First-principles data

When the on-top (AbA AbA) configuration of parallel double-layer WS$_{2}$ (biaxially strained by +4%, stacking written from the bottom layer up, anion sites capitalized) is calculated with optB86b-vdW (remark: not checked against measurements; sensitive to the choice of valence shells), the relative energy with respect to AbA BcB stacking is 76.37 meV per unit cell and the distance from the top atomic plane of the lower layer to the bottom atomic plane of the upper layer is 3.655 Å. When the on-top (AbA AbA) configuration of parallel double-layer WSe$_{2}$ (stacking listed bottom to top, anions in uppercase) is calculated with rev-vdW-DF2 (remark: not checked against measurements; sensitive to the choice of valence shells), the relative energy with respect to AbA BcB stacking is 73.08 meV per unit cell and the distance from the top atomic plane of the lower layer to the bottom atomic plane of the upper layer is 3.796 Å. When R-stacked bilayer MoS$_{2}$ halfway between the AbA BcB and AbA CaC stackings (biaxially strained by +1%, stacking written from the bottom layer up, anion sites capitalized) is calculated with LDA (remark: not checked against measurements), the relative energy with respect to AbA BcB stacking is 20.45 meV per unit cell and the distance from the top atomic plane of the lower layer to the bottom atomic plane of the upper layer is 3.020 Å. When a bilayer of WSSe (Se-W-S from the bottom) on WSe2 midway between AbA BcB and AbA CaC stacking (stacking notation starts at the bottom, capitals mark anions, common in-plane lattice imposed on the layers) is calculated with HSE06-D3(BJ) on r2SCAN+rVV10 geometries (remark: not checked against measurements; sensitive to the layer spacing, which this method didn't relax), the relative energy with respect to AbA BcB stacking is 26.63 meV per unit cell. When a parallel bilayer of MoSe2 on WSe2 with its upper layer shifted 5/12 of the cell's long diagonal from AbA AbA stacking (sites lettered from the bottom, anions in capitals, strained to a common lattice, AbA BcB is at 1/3) is calculated with r2SCAN+rVV10 (remark: not checked against measurements), the relative energy with respect to AbA BcB stacking is 8.64 meV per unit cell, the distance from the top atomic plane of the lower layer to the bottom atomic plane of the upper layer is 3.326 Å and the electrostatic potential of the top vacuum region relative to the bottom one is -63.5 mV. We ran optB86b-vdW on a bilayer of WSSe (S-W-Se from the bottom) on MoSSe (Se-Mo-S from the bottom) midway between AbA BcB and AbA CaC stacking (stacking notation starts at the bottom, capitals mark anions, common in-plane lattice imposed on the layers) (remark: not checked against measurements; sensitive to the choice of valence shells) and found that its relative energy with respect to AbA BcB stacking is 15.81 meV per unit cell and its distance from the top atomic plane of the lower layer to the bottom atomic plane of the upper layer is 3.125 Å. When a bilayer of H-MoSTe (S-Mo-Te from the bottom) on WSe2 in AbA CaC stacking (sites lettered from the bottom, anions in capitals, strained to a common lattice) is calculated with LDA (remark: not checked against measurements), the relative energy with respect to AbA BcB stacking is 14.08 meV per unit cell, the distance from the top atomic plane of the lower layer to the bottom atomic plane of the upper layer is 2.953 Å, the electrostatic potential of the top vacuum region relative to the bottom one is 1378.6 mV, the interlayer shear mode frequency in the rigid-layer approximation is 17.1 1/cm and the rigid-layer breathing mode frequency is 29.1 1/cm. We ran HSE06-D3(BJ) on r2SCAN+rVV10 geometries on a parallel bilayer of MoSe2 midway between AbA BcB and AbA CaC stacking (at -1% biaxial strain, sites lettered from the bottom, anions in capitals) (remark: not checked against measurements; sensitive to the layer spacing, which this method didn't relax) and found that its relative energy with respect to AbA BcB stacking is 29.19 meV per unit cell. We ran optB86b-vdW on a bilayer of WSSe (Se-W-S from the bottom) on WSSe (S-W-Se from the bottom) in AbA AbA stacking (stacking listed bottom to top, anions in uppercase) (remark: not checked against measurements; sensitive to the choice of valence shells) and found that its relative energy with respect to AbA BcB stacking is 63.75 meV per unit cell and its distance from the top atomic plane of the lower layer to the bottom atomic plane of the upper layer is 3.809 Å. When a parallel bilayer of H-MoTe2 with its upper layer shifted 1/6 of the cell's long diagonal from AbA AbA stacking (at +1% biaxial strain, sites lettered from the bottom, anions in capitals, AbA BcB is at 1/3) is calculated with r2SCAN+rVV10 (remark: not checked against measurements), the relative energy with respect to AbA BcB stacking is 55.56 meV per unit cell, the distance from the top atomic plane of the lower layer to the bottom atomic plane of the upper layer is 3.973 Å and the electrostatic potential of the top vacuum region relative to the bottom one is -9.1 mV. When a bilayer of MoSSe (Se-Mo-S from the bottom) on WSe2 in AbA AbA stacking (stacking notation starts at the bottom, capitals mark anions, common in-plane lattice imposed on the layers) is calculated with LDA (remark: not checked against measurements), the relative energy with respect to AbA BcB stacking is 67.42 meV per unit cell, the distance from the top atomic plane of the lower layer to the bottom atomic plane of the upper layer is 3.817 Å and the electrostatic potential of the top vacuum region relative to the bottom one is -722.4 mV. We ran rev-vdW-DF2 on a parallel bilayer of H-WTe2 on H-MoTe2 midway between AbA BcB and AbA CaC stacking (stacking notation starts at the bottom, capitals mark anions, common in-plane lattice imposed on the layers) (remark: not checked against measurements; sensitive to the choice of valence shells) and found that its relative energy with respect to AbA BcB stacking is 20.73 meV per unit cell and its distance from the top atomic plane of the lower layer to the bottom atomic plane of the upper layer is 3.598 Å. When a bilayer of MoSSe (S-Mo-Se from the bottom) midway between AbA BcB and AbA CaC stacking (stacking listed bottom to top, anions in uppercase) is calculated with optB86b-vdW (remark: not checked against measurements; sensitive to the choice of valence shells), the relative energy with respect to AbA BcB stacking is 19.81 meV per unit cell and the distance from the top atomic plane of the lower layer to the bottom atomic plane of the upper layer is 3.218 Å. We ran LDA on a bilayer of H-WSTe (Te-W-S from the bottom) on WSe2 in AbA AbA stacking (stacking notation starts at the bottom, capitals mark anions, common in-plane lattice imposed on the layers) (remark: not checked against measurements) and found that its relative energy with respect to AbA BcB stacking is 60.98 meV per unit cell, its distance from the top atomic plane of the lower layer to the bottom atomic plane of the upper layer is 3.987 Å and its electrostatic potential of the top vacuum region relative to the bottom one is -1301.5 mV. When a bilayer of MoSSe (Se-Mo-S from the bottom) on MoSe2 with its upper layer shifted 5/6 of the cell's long diagonal from AbA AbA stacking (sites lettered from the bottom, anions in capitals, strained to a common lattice, AbA BcB is at 1/3) is calculated with r2SCAN+rVV10 (remark: not checked against measurements), the relative energy with respect to AbA BcB stacking is 42.03 meV per unit cell, the distance from the top atomic plane of the lower layer to the bottom atomic plane of the upper layer is 3.628 Å and the electrostatic potential of the top vacuum region relative to the bottom one is -719.4 mV.